DFT results

the aqueous conversion of [Bi(HO2)(OH)(H2O)3]⁺ (square pyramidal, singlet, ligand bound by 1 O, protonated at O) to [Bi(HO2)(OH)(H2O)4]⁺ (octahedral, singlet, ligand bound by 1 O, protonated at O), balanced by liquid water; ligand, in any protonation state: peroxide | ωB97M-V/SMD//B3LYP-D4 with 12 explicit outer waters and a learned potential's vibrations (remark: not checked against measurements; unsure by about 10 kJ/mol) | ΔG°(25 °C) 8.0 kJ/mol
isolated Li⁰–Ca⁰ atom pair, collision: head-on, energy: CM frame, electronic state: lowest found | scalar-relativistic MP2 (remark: not checked against measurements) | distance of closest approach at 1 eV 2.402 Å | distance of closest approach at 3 eV 1.866 Å | distance of closest approach at 10 eV 1.291 Å | distance of closest approach at 30 eV 0.966 Å | distance of closest approach at 100 eV 0.644 Å | distance of closest approach at 300 eV 0.4198 Å
gaseous WF6(NMe3), name: hexafluoro(trimethylamine)tungsten | ωB97X-D3(BJ) | W–F distance (center to ligand) 1.866 Å | internuclear separation R(W–N) 2.420 Å | narrowest F–W–F angle 76 deg | maximum bond angle θ(F-W-F) 150 deg | smallest angle between W–F and W–N bonds at the same W atom 73 deg | largest fluorine–tungsten–nitrogen bond angle 148 deg
Ir6 cluster adsorbed on monolayer MoSe2, most favorable adsorption geometry found, cluster unreacted with the surface | HSE06+D3(BJ)//r²SCAN+rVV10 (remark: the same calculation in r2SCAN+rVV10 missed its lab check; rests on an intact structure that is metastable against reacting with the surface) | average adatom–adatom binding energy per atom of the cluster, isolated-adatom reference (positive = attractive) 1.47 eV | reaction energy for dissociation into adsorbed fragments of 4 and 2 atoms 3.40 eV
polar o-Hf0.5Zr0.5O2 with 6.25% of the cations replaced by La and 1.56% of the O sites left vacant as compensation, biaxially strained (-3%) (001) film, single Hf15Zr15La2O63 SQS, coherent polarization reversal by exchange of the polar and nonpolar spacer layers | r²SCAN+rVV10 (remark: not checked against measurements) | polarization switching barrier 70.7 meV per formula unit | energy of the switched state referenced to the as-built state, dopants staying on the same sites 49.1 meV per formula unit | P_s along c (ΔP/2) 58.8 μC/cm2
pristine AlN (10-10) facet, surface Al atom (bonded to 3 N, and to S of the adsorbate; level with the adsorbate-free surface's top heavy atom; Al-N 1.80 to 1.92 Å, Al-adsorbate S 2.54 Å) beside reacted EtSH (split into C2H5S (on Al) and H (on N)), adsorption density 1.08 nm⁻² | HSE06 ΔSCF on r²SCAN+rVV10 geometries (remark: its lab check passed, but had no case like this; other products may be lower) | aluminum 2p3/2 core-electron binding energy shift (ΔCEBE) from the same level in the substrate 0.51 eV
regular Si-N bond near the interface of Si3N4 on the polar faces of GaN, 1.1 Å into the amorphous Si3N4 from interface 2, the N face, (000-1), of GaN against Si3N4, total charge 0, reaction: Si-N + H2O → Si-OH + H-N | RPBE (remark: one path at one site in one model; the bonds that change differ from those named; an end point may not be fully relaxed; may include a change elsewhere in the stack; the path dips below its end; not checked against measurements) | ΔE = E_final − E_initial 0.37 eV
the aqueous conversion of [NbOF2(OH)(H2O)2] (distorted octahedral, singlet) to [NbOF2(OH)(H2O)] (trigonal bipyramidal, singlet), balanced by liquid water | LC-ωPBE-D3(BJ)/SMD//B3LYP-D4 with no outer waters (remark: not checked against measurements) | ΔG°(25 °C) 12.4 kJ/mol
amorphous HfO2 with 6.7 OH per nm², after replacing 1.7 OH per nm² by F, reaction OH(surface) + HF(g) → F(surface) + H2O(g), 1.20 nm² cell | HSE06//r²SCAN+rVV10 (remark: not checked against measurements; one patch of a glass that a learned potential made) | mean ΔE_rxn from zero up to this coverage -0.65 eV | average reaction energy from 0.8 per nm² to this coverage -0.54 eV
c-In2O3, Ge(In)-N(O), charge +1, spin 1/2, on the In site with 6 O at a mean 2.18 Å, about C1 symmetry, nucleus: O with 1 Ge at 1.98 Å and 3 In at 2.26 to 2.29 Å, 2.64 Å from the atom with the most spin | PBEsol on HSE06 geometries (remark: this charge is never the stable one) | isotropic ¹⁷O hyperfine constant A_iso -13.0 MHz | axial component of the ¹⁷O hyperfine tensor, (A∥ − A_iso)/2 -14.4 MHz | ¹⁷O nuclear quadrupole coupling e²Qq/h 3.35 MHz | Voronoi atomic spin population ρ 0.087 electrons
amorphous oxide with a metal composition of In:Ga:Zn = 10:1:1, O atom (neighbours Zn at 1.94 Å (which has 4 O), Ga at 1.99 Å (5 O), In at 2.19 Å (6 O), In at 2.37 Å (6 O); 1.52 Å from the defect) at an O vacancy (charge +2; the missing O was bonded to 3 In and 1 Zn; nearest metals Zn at 2.1 Å, In at 2.2 Å, In at 2.3 Å, In at 2.3 Å and Ga at 3.4 Å) | DFT-r2SCAN (remark: such values missed their lab check; a learned potential made the glass) | ¹⁷O C_Q -2.08 MHz | electric-field-gradient (EFG) asymmetry η 0.83
one W atom on free-standing monolayer 1H-WSe2 with a vacancy of one W and three of its Se neighbours (cut from the upper face), where it lands from above | r²SCAN+rVV10 (remark: this method missed its lab check) | signed height from the midplane of the layer, positive above 0.19 Å
a free-standing (001) film of 6 cation layers cut from polar orthorhombic (Pca21) Hf0.5Zr0.5O2, polar axis c, Hf and Zr in alternate planes, at +1.5% biaxial strain, bare, faces named by its polarization as cut | LDA on r²SCAN+rVV10 geometries (remark: not checked against measurements) | bulk energy change from the unstrained monoclinic (P21/c) phase to the parent crystal at the slab's strain 89.4 meV per cation
perovskite-type SrTiO3 in which barium replaces 1 of the strontium atoms in 4 formula units, (111) film at -2% biaxial strain, space group Pm, pseudocubic axes a ≤ b ≤ c | DFT-PBEsol (remark: not checked against measurements; functionals disagree on how polar it is; for one orientation of the dopants; the cell is polar, so this may be a frozen ferroelectric's response; omits the quantum motion that keeps real SrTiO3 non-polar; includes local shifts around the defects) | polarization estimated from nominal ionic charges 10.9 μC/cm2
isolated Rb⁰–Ba⁰ atom pair, energetically lowest electronic state obtained | scalar-relativistic r²SCAN | E_HOMO at R = 2.4 Å -2.20 eV | E_HOMO at R = 2.6 Å -2.34 eV | E_HOMO at R = 2.8 Å -2.41 eV | E_HOMO at R = 3 Å -2.39 eV | E_HOMO at R = 3.25 Å -2.27 eV | E_HOMO at R = 3.5 Å -2.13 eV
Rh(chd) adsorbed on Rh(111), chd: 1,3-cyclohexadiene | optB88-vdW//rev-vdW-DF2 (remark: the same calculation in rev-vdW-DF2 missed its lab check) | formation energy with Rh(s), CH4(g) and H2(g) as reference states 5.49 eV
cubic CaF2 (calcium fluoride) in Fm-3m, CaF2-type, under uniaxial tensile stress along [110] | DFT-r2SCAN (remark: past the first instability in r2SCAN) | transverse strain ε_⊥ orthogonal to [001] and the load under an applied tensile strain of 27.5% -7.8 % | transverse strain ε_⊥ orthogonal to [001] and the load under an applied tensile strain of 30% -8.2 % | transverse strain ε_⊥ orthogonal to [001] and the load under an applied tensile strain of 32.5% -8.5 %
capacitor at V = 0 (film: wurtzite GaN (0001), both electrodes: TiN (111) with Ti termination), single-domain slab with 8 cation planes, TiN in the NaCl structure strained to fit it, atomically abrupt interfaces | PBEsol on r²SCAN+rVV10 geometries (remark: the same calculation in r2SCAN+rVV10 missed its lab check; the electrode is strained by up to 6.6%; carriers spilled into the film in r2SCAN+rVV10, so barriers and fields reflect a pinned band edge, not the interface; includes any change in the interface's bonding) | change in electron barrier height on polarisation reversal (pointing away from the electrode minus towards it) -0.60 eV
(21-32) twin boundary of hexagonal close-packed Hf | DFT-r2SCAN (remark: not checked against measurements; may depend on the cell's size; the boundary is a wide layer) | ideal fracture energy referenced to plain, relaxed crystal surfaces 3.22 J m⁻²
CH2CCH2 surface species on a RuAl(100) slab with aluminum termination | optB88-vdW//rev-vdW-DF2 (remark: the same calculation in rev-vdW-DF2 missed its lab check on binding energies) | adsorption Gibbs free energy ΔG_ads(T, p) at T = 200 °C and p = 10 Pa, harmonic approximation -0.52 eV | adsorption Gibbs free energy ΔG_ads(T, p) at T = 300 °C and p = 10 Pa, harmonic approximation -0.25 eV | adsorption Gibbs free energy ΔG_ads(T, p) at T = 400 °C and p = 10 Pa, harmonic approximation 0.02 eV
non-crystalline Ga-Zn oxide of metal composition Ga:Zn = 5:1, Ga atom (neighbours O at 1.85, 1.88, 1.90 and 2.28 Å; nearest metal Ga at 2.91 Å; 4.4 Å from the defect) with the most spin in its sphere at an O vacancy holding one H (charge 0; as H on metal; the missing O was bonded to 3 Ga; nearest metals Ga at 1.8 Å, Ga at 1.9 Å, Ga at 2.3 Å, Ga at 2.9 Å and Ga at 3.3 Å) | HSE06 on r²SCAN geometries (remark: a learned potential made the glass; this form is never the stable one in HSE06) | spin-up minus spin-down s-electron count in the atomic PAW sphere 0.089 electrons | p-projected spin density integrated over the atomic PAW sphere 0.098 electrons | d-orbital spin population in the atom's PAW sphere 0.015 electrons
gaseous BH(OH), name: hydrido(hydroxo)boron | r²SCAN-D4//ωB97X-D3(BJ) (remark: not checked against measurements) | vertical IP 8.57 eV | adiabatic ionization energy 7.15 eV | EA_ad -0.11 eV | anion vertical detachment energy 0.15 eV
Mo_Si at the (211) twin boundary in C11b MoSi2, substituting on the most open Si site, one antisite atom per 0.85 nm² | DFT-r2SCAN (remark: not checked against measurements) | segregation energy relative to a substitutional site in bulk MoSi2 (negative = favorable segregation) -3.14 eV
monoclinic Ga2O3, C(O)-V(O), charge +1, spin 1/2, on the O site with 3 Ga at a mean 1.91 Å and the O site with 4 Ga at a mean 2.01 Å, about Cs symmetry, nucleus: Ga with 4 O at 1.82 to 1.86 Å, 4.47 Å from the atom with the most spin, mean of 2 alike | r²SCAN on HSE06 geometries (remark: this charge is never the stable one) | ⁶⁹Ga nuclear quadrupole coupling eQV_zz/h 16.0 MHz | Voronoi atomic spin population ρ 0.003 electrons
cubic Ni in Fm-3m, Cd impurity on the (111) surface, top-layer Cd_Ni substitution midway between A steps, unreconstructed (557) vicinal with 12.0 Å wide terraces, 1 Cd per 7.3 Å of step | RPBE on rescaled PBEsol geometries | μ(Cd) 0.0 μB
CH3C(C)CHC(C)CH2 adsorbed on Ru(0001) precovered with 3.9 O per nm², 1.02 nm² cell | optB88-vdW//rev-vdW-DF2 (remark: the same calculation in rev-vdW-DF2 missed its lab check on clean surfaces) | energy of formation from CH4(g) and H2(g) 6.44 eV | ΔΔE_ads vs. clean surface (positive = weaker binding) 0.88 eV
GaN (gallium nitride), Be(Ga) center, total magnetic moment 1 μB for q = 0 and 0 μB for q = -1 | HSE06 + one-dimensional multiphonon theory (remark: this level is far from its measurements; from an extrapolated curve; other routes probably dominate; such values missed their lab check badly, and real capture can be far faster) | hole trapping cross-section at 300 K, direct multiphonon mechanism, trap charge -1 before capture 1e-17 cm² | hole trapping cross-section at 150 K, direct multiphonon mechanism, trap charge -1 before capture 7.5e-18 cm² | hole trapping cross-section at 450 K, direct multiphonon mechanism, trap charge -1 before capture 1.3e-17 cm² | C_p (300 K, direct multiphonon capture, defect charge q = -1 before capture) 1e-10 cm³/s | apparent activation energy E_σ for hole capture at charge -1, from the cross-section near 300 K 0.02 eV
aqueous oxidation of the Si-Si bond of SiH3-SiH3 (a cluster model of silicon) by HO2⁻, alternative path (not the lowest found) via multi-step oxidation, 3 extra explicit waters, 1 M etchant | ωB97M-V/C-PCM//B3LYP-D4 (remark: this method missed its lab check) | overall free-energy barrier ΔG‡ (25 °C, largest climb from the reactants or any earlier minimum) 52.4 kJ/mol
glassy Si2N2O, reaction Si-O + H2 → Si-H + H-O of one molecule with one Si-O bond, scissile bond of 1.63 Å chosen to give a low-energy transition structure, attacked Si center bearing 3 O and 1 N, departing O 2-fold coordinated by Si with a bond angle of 120° | PBE0-D3(BJ) on r²SCAN+rVV10 geometries (remark: barely checked against measurements; a learned potential made the glass; probably about 0.2 eV too low, to judge by coupled cluster on molecules; the attacked bond doesn't fully break) | barrier height ΔE‡ relative to the infinitely separated molecule and glass 1.52 eV | ΔE‡ relative to the molecule's lowest minimum beside the bond 1.66 eV
Te-doped Si (Fd-3m, 3.9×10²⁰ cm⁻³, 0.781 at.% substitutional Te), without spin-orbit coupling, periodic arrangement of neutral dopant atoms, undoped bulk r2SCAN cell dimensions | TASK on r²SCAN geometries (remark: the same calculation in HSE06 missed its lab check) | optical effective mass m*_opt from rigidly filling the undoped host's conduction band with as many electrons 0.349 m_e | unscreened plasma frequency ħω_p (rigid-band model of the undoped host, same electron density) 1.75 eV
aqueous oxidation of the Ge-Ge bond of Ge(GeH3)(SiH3)(OH)-GeH3 (a cluster model of SiGe) by HO2⁻, etchant conc. 1 M, single-step oxidation, 3 added explicit H₂O | ωB97M-V/SMD//B3LYP-D4 (remark: this method missed its lab check; ωB97M-V's barriers for Ge and SiGe are far above those from measured etch rates) | ΔE‡_elec(gas) contribution to ΔG‡ (25 °C) -65.8 kJ/mol | continuum solvation contribution to ΔG‡ at 25 °C 89.9 kJ/mol | ΔZPVE term in ΔG‡ (25 °C) 3.8 kJ/mol | thermal enthalpy correction to ΔG‡ (excluding ZPE) at 25 °C 1.1 kJ/mol | contribution of the entropy of activation to ΔG‡ at 25 °C (−TΔS‡) 53.3 kJ/mol
gaseous TeOCl, name: chlorooxotellurium | ωB97M-V//ωB97X-D3(BJ) | Te 5p character of the vertically ionized orbital 60 % | O 2p character of the vertically ionized orbital 30 % | Cl 3p character of the vertically ionized orbital 8 % | RMS radius of the orbital vacated by vertical ionization 1.7 Å